Calculated properties

- ScAl in Pm-3m, Pt migration by the vacancy mechanism, on Sc's site, paired with a vacancy of Sc, rich limits set by the pure elements or spontaneous vacancies, ignoring other compounds: optB86b-vdW on r²SCAN geometries (remark: the same calculation in r2SCAN missed its lab check; the whole cell distorts, so it may depend on the cell's size; may not be converged with the cell's size; an upper bound; diffusion in real samples may be far faster) activation energy for diffusion including vacancy formation in the scandium-rich limit 2.04 eV, activation energy for diffusion including vacancy formation in the aluminum-rich limit 1.09 eV